Calculated properties

Calculations on Mg on Al's site next to Zr on Al's site in wurtzite AlN in P63mc (charge -1, spin 1/2, about Cs symmetry, nucleus: Al with 4 N at 1.83 to 1.90 Å, 3.13 Å from the atom with the most spin, mean of 2 alike) with r2SCAN on HSE06 geometries (remark: the isotropic part lacks core polarization) yield a ²⁷Al isotropic hyperfine coupling constant of 8.29 MHz and a ²⁷Al anisotropic hyperfine constant b (A∥ = a + 2b) of 1.06 MHz.